When Sr on Hf's site in HfZrO4 in Pc (net spin 2 μB at charge +2 and 1 μB at charge +1) is calculated with DD-r²SCAN (remark: the same atoms are lower as another defect; such values missed their lab check), the photon energy of vertical emission on electron capture at charge +2, if radiative is 3.82 eV.
When one Ta atom on free-standing monolayer 1H-MoS2 with one S vacancy in the top face, under 2% biaxial tensile strain (adsorption from the upper side, relaxed) is calculated with r²SCAN+rVV10, the Bader charge on the Ta atom is 1.00 e, the m_Hirshfeld(Ta) is 0.21 μB, the total spin magnetic moment is 1 μB, the nearest-neighbour Ta–S distance is 2.54 Å and the nearest-neighbour Ta–Mo distance is 2.55 Å.
When random substitution of aluminum by molybdenum in Al in Fm-3m (12.0 defects per 100 lattice sites) is calculated with r²SCAN on PBEsol geometries, the density of states at the Fermi level is 0.42 states/(eV atom).
We ran HSE06 on r²SCAN geometries on an O atom (bonded to 3 Ga; 3.23 Å from the defect) at an O vacancy with one H 3.0 Å away (charge +1; as H on metal; the missing O was bonded to 2 In and 2 Ga; the metals nearest to the vacant site are In at 2.2 Å, Ga at 2.4 Å, Ga at 2.4 Å, In at 2.8 Å and Ga at 3.4 Å) in amorphous In-Ga-O with In:Ga = 1:1 (remark: such values missed their lab check; a learned potential made the glass) and found that its ¹⁷O C_Q is 5.33 MHz.
When a gain peak (mostly the umbrella of CH3 bonded to C; the highest in wavenumber of 3 such) in the infrared difference spectrum (after less before, reacting groups only, field normal to the surface, 20 cm-1 line width) of the step ZnEt2 → ZnEt* + Et* on clean Mo(110) (in-plane cell area of 1.1 nm²) is calculated with r²SCAN+rVV10 (remark: such values missed their lab check in r2SCAN+rVV10; the product may have lower forms), the harmonic wavenumber is 1570 cm⁻¹.
We ran DFT (PBEsol) on anatase-phase TiO2 in which 3 P and 1 Li replace Ti atoms in a cell of 16 formula units (lowest-energy configuration in the search, zero-stress geometry, symmetry P1, a ≤ b along the parent anatase axes, single-domain crystal at constant strain, 0 K) (remark: the same calculation in r2SCAN+rVV10 missed its lab check) and found that its mean static relative permittivity is 30.2, its a-axis static dielectric constant is 36.5, its static permittivity in the b direction is 33.3 and its ε_c(0) is 20.6.
We ran DD-PBE0 on HSE06 geometries on a S–vacancy defect pair (S_O–V_O) in monoclinic HfO2 in P21/c (charge -1, spin 1/2, on the O site with 3 Hf at a mean 2.08 Å and the O site with 3 Hf at a mean 2.08 Å, about C1 symmetry, nucleus: S with 4 Hf at 2.37 to 3.03 Å and 1 O at 2.72 Å, part of the defect, 2.37 Å from the atom with the most spin) (remark: this charge is never the stable one; the isotropic part lacks core polarization) and found that its ³³S hfcc a_iso is -2.96 MHz and its uniaxial hyperfine constant (A∥ − a)/2 of sulfur-33 is 0.70 MHz.
When Ni in place of Si at the WSi2(110) (tetragonal) / TiN(111) (Ti-terminated) coincidence interface (one impurity atom per 0.71 nm², near-coincidence match of 4:9 surface cells, in-plane rotation 0.2°, misfit accommodated by straining TiN 1.2% and 0.4%) is calculated with r2SCAN meta-GGA (remark: this method missed its lab check; an idealized interface, with no sites tried inside the TiN; the conductor would break within itself first), the Rice-Wang ΔW_sep per solute, solute retained on the cleaved TiN surface (< 0 embrittling) is 0.91 eV and the ΔW_sep (solute on the TiN fracture surface) is 0.21 J/m2.
When wurtzite AlN co-doped with Si on 4.17% of cation sites and C on 4.17% of anion sites (zero external stress, single Al46Si2C2N46 SQS cell, lowest-lying free (unconstrained) switching path found, 48-f.u. cell) is calculated with r2SCAN meta-GGA (remark: not checked against measurements), the activation barrier for ferroelectric switching is 88.1 meV per formula unit.
We ran transition-state theory on r²SCAN+rVV10 on the reaction N-H* + AlH3(NEtMe2) → N-AlH2(NEtMe2)* + H2 (first ligand exchange) on β-Si3N4(0001) with 6.0 NH2 and 6.0 NH per nm² (1.50 nm² cell) (remark: this method missed its lab check on barriers) and found that its log10 surface reaction rate constant (s⁻¹, from the adsorbed state, 100 °C) is 0.2, its log10 surface reaction rate constant (s⁻¹, from the adsorbed state, 200 °C) is 2.9, its log10 surface reaction rate constant (s⁻¹, from the adsorbed state, 300 °C) is 4.7 and its log10 surface reaction rate constant (s⁻¹, from the adsorbed state, 400 °C) is 5.9.
When the reaction Hf(NH3)Cl* → Hf(NH2)Cl* + H* on Hf/N-terminated HfN(100) is calculated with r²SCAN+rVV10//rev-vdW-DF2 (remark: this method puts whole depositions too far uphill), the reaction energy at infinite separation of the adsorbed species is -2.00 eV.
We ran HISS on O vacancy near the amorphous La2O3/amorphous SiO2 interface (a-La2O3 side, 3.1 Å from interface 1, site with 4 La nearest neighbors) (remark: one site in one model; the glass itself may hold the carrier; the same calculation in HSE06 missed its lab check) and found that its +1/0 CTL referenced to the VBM of amorphous La2O3 is 4.65 eV.
When an N atom (bonded to 2 C and P; one of 3 alike) of intact adsorbed P(NMe2)3 on bare Cu(111) (coverage 1.14 per nm²) is calculated with r²SCAN ΔSCF on r²SCAN+rVV10 geometries (remark: its lab check passed, but had no case like this; the hole is probably overscreened in this small cell), the N 1s core-level binding energy (CLBE, Fermi-level reference, aligned to one measured peak) is 399.42 eV.
We ran DFT-LDA on HfO2:Sc,Mo (6.25 and 3.12 cat%, respectively) in the monoclinic P21/c phase (fully relaxed, single Hf29Sc2MoO64 SQS) (remark: not checked against measurements) and found that its pseudocubic lattice parameter, shortest axis is 5.040 Å, its intermediate-length cell edge in the pseudocubic setting is 5.133 Å and its longest pseudocubic lattice constant is 5.207 Å.
We ran r2SCAN meta-GGA on the N-S pair (interstitial N and S on Ru's site) in Ru in P63/mmc (96-site supercell, 4.33 Å apart, sharing 1 host neighbour, N beside 5 Ru) and found that its off-centre shift of sulfur relative to its lattice site is 0.52 Å.
We ran RPBE on diffusion of the interstitial O along the coincidence interface of Si-terminated CoSi2(111) with bcc Ta(110) (CSL-type match of 5:8 surface cells, in-plane rotation 24.7°, Ta strain 0.5% and -1.5%) (remark: the same calculation in r2SCAN missed its lab check; an idealized interface) and found that its migration barrier E_m, [-101] direction is 1.01 eV, its migration barrier E_m, [1-21] direction is 1.01 eV, its lowest-direction migration energy relative to bulk is 0.13 eV and its migration barrier in the easiest direction minus the bulk's, plus the segregation energy is -2.47 eV.